Simulation summary

Within r2SCAN meta-GGA, the KLaNaNbO₅ (1 0 0) surface [P4/nmm, no. 129] (11.5 Å thin film) is found to have a surface energy of 0.9 J/m².

Within DFT (PBEsol), the (110) surface of Nb2W2Mo [Fmm2] (7.8 Å film) is found to have a surface energy of 3.3 J/m².

Within r2SCAN meta-GGA, the (10-11) surface of Pd2NiSn4 [R-3m] (14.4 Å film) is found to have a surface energy of 0.8 J/m².

The (110) surface of ZrAu2Ga [Fm-3m] (9.3 Å film) was studied in HSE06 hybrid DFT (remark: doubtful: it includes the strain energy of another functional's geometry), where its surface energy equals 1.2 J/m².

the Pt₅Rh (1 1 0) surface [P4/mmm, no. 123] (7.8 Å thin film) was studied in PET-MAD-S 1.6 (machine-learned potential), where its surface energy equals 2.0 J/m².

Within HSE06 hybrid DFT, the (11-20) surface of Ti2AgAl3 [P3m1] (5.8 Å film) (remark: doubtful: it includes the strain energy of another functional's geometry) is found to have a surface energy of 1.4 J/m².

The (100) surface of YPdBi2 [P4/nmm] (6.9 Å film) was studied in PET-OMAD-S (machine-learned potential), where its surface energy equals 0.8 J/m².

Within PET-OMAD-S (machine-learned potential), the (10-10) surface of Pt3GeBi5 [P31m] (22.7 Å film) is found to have a surface energy of 0.7 J/m².

Within DFT (PBEsol), the AgCa₂Pd₂ (1 0 0) surface [Immm, no. 71] (6.7 Å thin film) is found to have a surface energy of 1.1 J/m².

The (001) surface of TiNb2Ru6Al3 [Immm] (6.5 Å film) was studied in DFT (PBEsol), where its surface energy equals 2.8 J/m².

The (100) surface of VW4Si3 [I4/mcm] (9.6 Å film) was studied in rev-vdW-DF2 (remark: doubtful: it includes the strain energy of another functional's geometry), where its surface energy equals 3.2 J/m².

Within r2SCAN+SOC, the AlBaZn₂ (11-20) surface [R-3m, no. 166] (4.4 Å thin film) (remark: doubtful: it includes the strain energy of another functional's geometry) is found to have a surface energy of 0.7 J/m².